Calculated properties

| formula | theory | remark | result |
|---|---|---|---|
| orthorhombic HfSi (210)/monoclinic HfO2 (10-1) stack | r2SCAN+rVV10 | this method failed a lab check: work of separation | work of separation per unit area 1.32 J/m² |
| cubic Ag (100)/cubic SrO (100) stack | r2SCAN+rVV10 | this method failed a lab check: work of separation | work of separation per unit area 0.686 J/m² |
| Pmc21 AlInN2(010) [wurtzite (10-10)] on Fm-3m CdO(100) | r2SCAN+rVV10 | - | work of separation per unit area 1.44 J/m²; minimum interfacial distance 2.20 Å; interfacial dipole 1.10 eV |
| orthorhombic RbO (011) deposited on tetragonal AgTcO4 (101) | r2SCAN+rVV10 with HSE06 band edges | - | VBO (film − the substrate) 1.43 eV; CBO (film − the substrate) 2.41 eV |
| CdI2/PtO2 bilayer | r2SCAN+rVV10 with HSE06 band edges | - | CBO (top layer − the bottom layer) 1.16 eV |
| SnS2/TeO2 bilayer | r2SCAN+rVV10 with HSE06 band edges | - | CBO (top layer − the bottom layer) -1.96 eV |
| cubic Pt (100)/cubic HfN (100) stack, lattice match 2 | r2SCAN+rVV10 | - | work of separation per unit area 4.43 J/m²; minimum interfacial distance 2.31 Å; V_CPD 3.58 eV |
| cubic CsF (100)/trigonal Ba5Ta4O15 (0001) stack | r2SCAN+rVV10 | - | work of separation per unit area 0.660 J/m²; minimum interfacial distance 2.58 Å; interfacial dipole -0.563 eV |
| tetragonal SnF4 (001) deposited on tetragonal Ga2AsP (001) [zincblende (100)] | r2SCAN+rVV10 with HSE06 band edges | - | VBO (film − the substrate) -6.07 eV; CBO (film − the substrate) -2.29 eV |
| In0.3125Ga0.6875As0.8125Sb0.1875/GaAs0.5625Sb0.4375 on InP(001) | HSE06 + spin-orbit coupling | - | CBO (second layer − the first layer) 0.323 eV; VBO (first layer − the second layer) -0.145 eV; calculated band gap E_g of the first layer 0.513 eV; calculated band gap E_g of the second layer 0.690 eV |
| NiSi2 on BeTe(110) | r²SCAN | - | interface energy E_int 1.07 J/m² |
| tetragonal HfSiS (001)/tetragonal MnGa (001) stack | r2SCAN+rVV10 | - | work of separation per unit area 1.79 J/m²; minimum interfacial distance 2.31 Å |
| trigonal Sc2C (01-11)/tetragonal WSi2 (001) stack | r2SCAN+rVV10 | - | work of separation per unit area 3.71 J/m²; minimum interfacial distance 1.81 Å; V_CPD -1.42 eV |
| cubic Li2S (111) deposited on cubic Si (111) | r2SCAN+rVV10 with HSE06 band edges | - | VBO (film − the substrate) -0.929 eV; CBO (film − the substrate) 2.28 eV |
| tetragonal TaO2 (110)/cubic Li (110) stack | r2SCAN+rVV10 | - | work of separation per unit area 1.93 J/m²; minimum interfacial distance 1.91 Å; V_CPD 0.295 eV |
| orthorhombic Pt2Ge3 (100)/tetragonal HfO2 (101) stack | r2SCAN+rVV10 | this method failed a lab check: work of separation | work of separation per unit area 1.00 J/m² |